First-principles data

Calculations on an O vacancy near the interface of SiO2 on relaxed Si0.25Ge0.75(001) (0.1 Å into the Si0.25Ge0.75 from interface 1, total charge 0, reaction: Si-Si + H2 → Si-H + H-Si) with r²SCAN+rVV10 (remark: one path at one site in one model; may include a change elsewhere in the stack; not checked against measurements) yield an energy of the transition state relative to the neutral site alone and H2 in the gas of 2.22 eV and an energy of the final state relative to the neutral site alone and H2 in the gas of 0.25 eV.